{"compound": "Ba₂ZnBi₂", "space_group": "Ibam", "method": "rMS-RPBEl", "computed VBM–CBM gap [eV]": 0.25}